First-principles data

* amorphous In-Ga-Zn-O (In:Ga:Zn = 1:2:1), In atom (neighbours O at 2.05, 2.18, 2.20, 2.21, 2.21 and 2.49 Å; nearest metal Ga at 3.11 Å; 4.61 Å from the defect) at an O vacancy (charge +1; the missing O was bonded to 3 Ga; nearest metals Ga at 1.8 Å, Ga at 1.9 Å, Ga at 2.2 Å, Zn at 2.8 Å and Ga at 3.5 Å): HSE06 on r2SCAN geometries (remark: not checked against measurements; a learned potential made the glass; this method's Ga and In couplings were 30 to 70% too small in two measured radicals; the isotropic part lacks core polarization; this form is never the stable one in HSE06) isotropic part of the ¹¹⁵In hyperfine tensor 45.7 MHz, weakest principal hyperfine coupling to the indium-115 nucleus 44.8 MHz, ¹¹⁵In hyperfine interaction along the principal axis of second-strongest coupling 45.2 MHz, ¹¹⁵In hyperfine interaction along the principal axis of strongest coupling 47.3 MHz